Simulation summary

one Hf atom filling a single Ru vacancy 1.3 Å beneath the Al-terminated (100) facet of RuAl by rev-vdW-DF2 (remark: this method missed its lab check on pure metals) => substitution energy (Hf taken from solid Hf, Ru returned to solid Ru) 1.11 eV, segregation energy (from the like site 4.3 Å deep, negative if this site is favored) 1.01 eV
an adlayer of MoCp on Si-terminated Mo3Si(110), 1.35 nm² cell by rev-vdW-DF2 (remark: not checked against measurements; at best metastable in rev-vdW-DF2; lies above a mixture of thinner and denser layers in rev-vdW-DF2) => mean formation energy per adsorbate (3.7 per nm², against Mo(s), CH4(g) and H2(g)) 5.09 eV
Ir(CH2CHCH2)(CH2CCH2) adsorbed on Si-terminated IrSi(011) (axes b < a < c) by RPBE//rev-vdW-DF2 (remark: the same calculation in rev-vdW-DF2 missed its lab check) => formation energy (against Ir(s), CH4(g) and H2(g)) 6.78 eV
amorphous form of InGaZnO₄, O atom (bonded to 2 In, 1 Ga and 1 Zn; 3.19 Å from the defect) at an O vacancy (charge 0; the missing O was bonded to 1 In and 3 Ga; nearest metals Ga at 1.8 Å, Ga at 2.3 Å, Ga at 2.3 Å, In at 2.4 Å and Ga at 3.6 Å) by r2SCAN (remark: not checked against measurements; a learned potential made the glass; it may ionize in a larger cell; with the core hole its sign may differ) => initial-state O 1s binding-energy shift (relative to its element's mean in the defect-free film) 0.22 eV, initial-state O 1s binding-energy shift (relative to the same atom without the defect) 0.11 eV
amorphous In-Ga-Zn oxide (In:Ga:Zn = 1:1:2), Ga atom (bonded to 4 O; 3.52 Å from the defect) at interstitial H (charge +1; as a hydroxyl; nearest metals Zn at 2.3 Å, In at 2.6 Å, In at 2.8 Å, Ga at 2.8 Å and Zn at 3.3 Å) by LAK on r2SCAN geometries (remark: such values missed their lab check; a learned potential made the glass) => quadrupole coupling C_Q of ⁷¹Ga 16.6 MHz
Pt in place of one Ti atom 4.2 Å below the Si-terminated C49-TiSi2(021) surface, axes a < c < b by RPBE on rescaled rev-vdW-DF2 geometries (remark: the same calculation in rev-vdW-DF2 missed its lab check on pure metals; the real surface would probably be partly covered by its own adatoms) => substitution energy (Pt taken from solid Pt, Ti returned to solid Ti) 2.39 eV, segregation energy (from the like site 4.5 Å deep, negative if this site is favored) 0.15 eV
Al(acac)(CH3) adsorbed on Al-terminated θ-CuAl2(001) precovered with 10.9 O per nm², 1.46 nm² cell, acac: acetylacetonate by rev-vdW-DF2 (remark: the surface itself rearranges; the layer rearranges into a lower form than its reference; the layer has a lower arrangement that the search missed; may include a further rebuilding of the surface) => Al-C bond length within the adsorbate 1.94 Å, longest C-C bond length within the adsorbate 1.50 Å, Al-O bond length within the adsorbate 1.82 Å, C-O bond length within the adsorbate 1.30 Å
BN in F-43m, substitutional C on the N site neighboring a N monovacancy, lowest formation energy configuration for each q by r2SCAN (remark: not checked against measurements) => relaxation volume (charge +1, Fermi level at the valence band top) 3.6 Å³, relaxation volume (charge +1, Fermi level at the conduction band bottom) 4.2 Å³, slope of the formation energy with tensile biaxial strain in the (001) plane (charge +1, Fermi level at the valence band top, minimum over orientations) -157 meV/%, slope of the formation energy with tensile biaxial strain in the (001) plane (charge +1, Fermi level at the valence band top, maximum over orientations) -103 meV/%, slope of the formation energy with tensile strain under uniaxial stress along [110] (charge +1, Fermi level at the valence band top, minimum over orientations) -81 meV/%, slope of the formation energy with tensile strain under uniaxial stress along [110] (charge +1, Fermi level at the valence band top, maximum over orientations) -38 meV/%
a single Rh adatom at an A step (with a square microfacet), with Ge in every second site of its edge, of Rh(111) by transition-state theory on RPBE with PBEsol's prefactor (remark: the same calculation in r2SCAN+rVV10 missed its lab check on barriers; the adatom is metastable, as it's lower once it enters or rearranges the surface; the added element's arrangement is assumed; the prefactor is assumed, and may be tenfold off; only a scale, as the barrier is under 3 kT) => rate per path of descending the step by exchange (25 °C) 1.8e+11 s⁻¹, rate per path of descending the step by exchange (100 °C) 2.9e+11 s⁻¹, rate per path of descending the step by exchange (250 °C) 4.9e+11 s⁻¹, rate per path of descending the step by exchange (400 °C) 6.6e+11 s⁻¹
a-InGaZnO (In:Ga:Zn = 2:2:1), O atom (bonded to 2 In, 1 Ga and 1 Zn; to 1 In, 1 Ga and 1 Zn without the defect; 3.31 Å from the defect) at interstitial H (charge -1; as a hydroxyl; nearest metals Zn at 2.5 Å, In at 2.7 Å, Zn at 2.7 Å, In at 3.0 Å and Ga at 3.1 Å) by HSE06 on r2SCAN geometries (remark: such values missed their lab check; a learned potential made the glass; metals trap two of the electrons, and in HSE06 such forms are almost never as stable as charge +1; the sign means little, as η is near 1) => quadrupole coupling C_Q of ¹⁷O 3.87 MHz
gas-phase reaction W((CH3)3CN)2(N(CH3)2)2 → W((CH3)3CN)2(CH3NCH2) + HN(CH3)2 by RPBE//PBE0-D3(BJ) (remark: not checked against measurements; a species has a lower, rearranged form) => reaction enthalpy at 298 K 210.6 kJ/mol
a-InGaZnO (In:Ga:Zn = 5:1:3), In atom (bonded to 6 O at 2.07 to 2.31 Å), quenched, defect-free, sample ID 1 by LAK on r2SCAN geometries (remark: such values missed their lab check, which had only other elements; a learned potential made the glass) => quadrupole coupling C_Q of ¹¹⁵In 214 MHz
a-InGaZnO (In:Ga:Zn = 10:1:1), O atom (neighbours Ga at 1.85 Å (which has 4 O), In at 2.09 Å (4 O), In at 2.11 Å (3 O); 3.23 Å from the defect) at an O vacancy holding one H (charge -1; as H on metal; the missing O was bonded to 3 In; nearest metals In at 2.1 Å, In at 2.1 Å, In at 3.1 Å, In at 3.6 Å and Ga at 3.7 Å) by r2SCAN (remark: such values missed their lab check; a learned potential made the glass; it may ionize in a larger cell; metals trap two of the electrons, and in HSE06 such forms are almost never as stable as charge +1; includes a lasting rearrangement of the glass) => quadrupole coupling C_Q of ¹⁷O 6.28 MHz, field-gradient asymmetry η 0.57
electron-attachment-induced cleavage of vapor-phase RuH(CO) into neutral Ru(CO) and the atomic hydrogen anion by PBE0-D3(BJ)//ωB97X-D3(BJ) (remark: not checked against measurements) => thermochemical threshold energy at 0 K 2.13 eV
Cl atom loss from gaseous InCl(PH₃) to form In(PH₃) by CCSD(T)//ωB97X-D3(BJ) (remark: not checked against measurements) => bond dissociation energy at 0 K 4.48 eV
isolated system of one neutral chromium atom and one neutral rubidium atom, lowest-energy state found, separate α and β spatial orbitals by scalar-relativistic r2SCAN => net number of unpaired spins (0.6 Å apart) 1, net number of unpaired spins (0.7 Å apart) 1, net number of unpaired spins (0.8 Å apart) 1, net number of unpaired spins (0.9 Å apart) 1, net number of unpaired spins (1 Å apart) 3, net number of unpaired spins (1.1 Å apart) 3
gas-phase ion-pair formation e⁻ + Ag(allyl) → Ag⁺ + allyl⁻ + e⁻ by r2SCAN-D4//ωB97X-D3(BJ) (remark: not checked against measurements) => thermochemical threshold energy at 0 K 8.61 eV
gas-phase dissociative ionization e⁻ + RuCpH → RuCp⁺ + H + 2 e⁻ by ωB97M-V//ωB97X-D3(BJ) (remark: not checked against measurements) => thermochemical threshold energy at 0 K 8.90 eV
a-InGaZnO (In:Ga:Zn = 3:1:1), In atom (bonded to 5 O at 2.08 to 2.21 Å), quenched, defect-free, sample ID 1 by HSE06 on r2SCAN geometries (remark: such values missed their lab check, which had only other elements; a learned potential made the glass) => quadrupole coupling C_Q of ¹¹⁵In 175 MHz
substrate-free Hf₀.₅Zr₀.₅O₂ film 8 cation layers thick, cut parallel to the (112) plane of the tetragonal P42/nmc crystal, indexed using lattice parameters 3.6, 3.6 and 5.2 Å, Hf planes alternating with Zr planes, 1 exchange(s) of type O → 2 F per 37 Å² on each of the two surfaces by HSE06 on r2SCAN+rVV10 geometries (remark: not checked against measurements; the film left that phase as it relaxed, and what it became depends on the search) => excess energy per surface area (mean of both faces, relative to the crystal and free HF and H2O at 0 K) 0.052 J/m², energy relative to the bulk monoclinic (P21/c) phase and free HF and H2O at 0 K 139.6 meV per cation, magnitude of the difference between its faces' vacuum levels 0.01 eV
thiophene adsorbed on fluorinated α-Al2O3(0001), with 15.3 bridging F per nm², molecular adsorption, coverage 0.73 nm⁻² by ωB97M-V//r2SCAN+rVV10 (remark: not checked against measurements) => adsorption energy (negative if bound) -0.37 eV
interstitial Sn in amorphous Ru₃₇Ta₃₇N₂₆, relaxed from the largest voids, site-averaged by PBEsol on r2SCAN geometries (remark: the same calculation in r2SCAN missed its lab check; a learned potential made the glass; other atoms move most in some hops; single hops understate the barrier to diffusion) => barrier of the easiest single hop 2.29 eV, solution energy at the easiest hop's saddle (against bulk Sn) 3.82 eV
one Ca atom on unsupported monolayer h-BN with a hole formed by removing one N and its three neighbours, its 6 rim atoms replaced with O, adsorbed state, 68-atom supercell of the sheet by HSE06+rVV10 on r2SCAN+rVV10 geometries => highest filled level relative to the vacuum (on the atom's side) -2.30 eV, lowest empty level relative to the vacuum (on the atom's side) -1.48 eV
the gas-phase reaction TiF2(OH)2 → TiF(OH)2 + F by CCSD(T)//PBE0-D3(BJ) => bond dissociation enthalpy at 298 K 555.4 kJ/mol